LAK gives Bi7Cu4S12 (C2/m) (r2SCAN-relaxed structure, b < c < a) a mean Fermi velocity of 5.10 ×10⁵ m/s.
LAK gives tetragonal NiZn (r2SCAN-optimized geometry) a mean Fermi velocity of 8.33 ×10⁵ m/s.
r²SCAN + spin-orbit coupling predicts that B82-Zr2Al (P63/mmc) (r2SCAN-optimized geometry) has a mean Fermi velocity of 3.89 ×10⁵ m/s.
r²SCAN + spin-orbit coupling predicts that LaRhAs (I41md) (r2SCAN structure) has a mean Fermi velocity of 4.13 ×10⁵ m/s.
hybrid DFT (HSE06) predicts that Ni2Ga (P63/mmc) (r2SCAN-optimized geometry) (remark: the lattice has imaginary phonons at 295 K in one or more functionals) has a mean Fermi velocity of 7.08 ×10⁵ m/s.
DFT-PBEsol predicts that EuGe2-type BaSi2 (r2SCAN-optimized geometry) has a mean Fermi velocity of 6.77 ×10⁵ m/s.
LAK gives Sc3NiC4 (Immm) (r2SCAN structure, axes a < b < c) a mean Fermi velocity of 4.24 ×10⁵ m/s.
r²SCAN + spin-orbit coupling gives Nb4V2Si5 (Ibam) (crystal structure from r2SCAN, cell edges c, a, b in order of increasing length) a mean Fermi velocity of 2.79 ×10⁵ m/s.